{"compound": "InGaZnO4 (R3m) with W on 4% of the Zn sites (4.9×10²⁰ cm⁻³)", "system": "crystal with Ga and Zn in separate layers, periodic array of neutral dopants, at the undoped r2SCAN lattice, site symmetry 3m, no spin-orbit coupling", "method": "TASK on r2SCAN geometries", "remark": "the same calculation in HSE06 missed its lab check", "theoretical doped-minus-undoped band gap difference using the host-like band edges [eV]": -0.040}
{"compound": "InAlP2 in the P-4m2 structure with 12.5% Zn occupancy of the In sublattice (1.4×10²¹ cm⁻³)", "system": "ordered alloy, periodic array of neutral dopants, at the undoped r2SCAN lattice, no spin-orbit coupling", "method": "HSE06 on r2SCAN geometries", "remark": "this method missed its lab check", "theoretical doped-minus-undoped band gap difference using the host-like band edges [eV]": -0.033}
{"compound": "SiGe (space group F-43m) doped with 7.3×10²⁰ cm⁻³ Zn occupying 3.12% of the Si sublattice", "system": "ordered alloy, periodic array of neutral dopants, at the undoped r2SCAN lattice, no spin-orbit coupling", "method": "TASK on r2SCAN geometries", "remark": "the same calculation in HSE06 missed its lab check", "theoretical doped-minus-undoped band gap difference using the host-like band edges [eV]": -0.188}
{"compound": "GaSb (space group F-43m) doped with 5.5×10²⁰ cm⁻³ P occupying 3.12% of the Sb sublattice", "system": "periodic array of neutral dopants, at the undoped r2SCAN+rVV10 lattice, no spin-orbit coupling", "method": "TASK on r2SCAN geometries", "remark": "the same calculation in HSE06 missed its lab check; other states lie between the host-like edges", "theoretical doped-minus-undoped band gap difference using the host-like band edges [eV]": -0.045}
{"compound": "Zn2SnO4 (P4122) with W on 25% of the Sn sites (3.1×10²¹ cm⁻³)", "system": "periodic array of neutral dopants, at the undoped r2SCAN lattice, no spin-orbit coupling", "method": "HSE06 on r2SCAN geometries", "remark": "this method missed its lab check; other states lie between the host-like edges", "theoretical doped-minus-undoped band gap difference using the host-like band edges [eV]": 0.285}
{"compound": "GaSb (space group F-43m) doped with 2.7×10²⁰ cm⁻³ Si occupying 1.56% of the Sb sublattice", "system": "periodic array of neutral dopants, at the undoped r2SCAN+rVV10 lattice, no spin-orbit coupling", "method": "TASK on r2SCAN geometries", "remark": "the same calculation in HSE06 missed its lab check", "theoretical doped-minus-undoped band gap difference using the host-like band edges [eV]": -0.008}
{"compound": "GaAs (space group F-43m) doped with 6.9×10²⁰ cm⁻³ Ti occupying 3.12% of the Ga sublattice", "system": "periodic array of neutral dopants, at the undoped r2SCAN lattice, site symmetry -42m, no spin-orbit coupling", "method": "LAK on r2SCAN geometries", "remark": "not checked against measurements; another form is close in energy, and other methods may prefer it; other states lie between the host-like edges", "theoretical doped-minus-undoped band gap difference using the host-like band edges [eV]": 0.141}
{"compound": "2H-MoS2 (P63/mmc) with 6.25% of the S atoms replaced by O (2.3×10²¹ cm⁻³)", "system": "bulk layered crystal, periodic array of neutral dopants, at the undoped r2SCAN+rVV10 lattice, no spin-orbit coupling", "method": "LAK on r2SCAN+rVV10 geometries", "remark": "the same calculation in HSE06 missed its lab check; other states lie between the host-like edges", "theoretical doped-minus-undoped band gap difference using the host-like band edges [eV]": 0.000}